r2SCAN+rVV10 run on clean (001)-oriented monoclinic HfO₂ surface, surface Hf atom (bonded to 5 O, and to S of the adsorbate; 0.8 Å below the adsorbate-free surface's top heavy atom) beside intact adsorbed EtSH, adsorbed at a surface density of 0.95 × 10¹⁴ per cm² (remark: the surface is metastable, as it has a lower form; at best metastable, as a reacted form is lower) finished: Hf-O bond length (min) = 1.98 Å, maximum bond distance r_max(Hf–O) = 2.33 Å, Hf(surface)-S(adsorbate) bond distance = 2.72 Å